First-principles data

Formula & Space group & Method & ΔE$_{f}$ [eV per atom] \\
\hline
Mg$_{3}$Rh$_{4}$Ti & R$\bar{3}$m, No. 166 & r2SCAN & -0.69 \\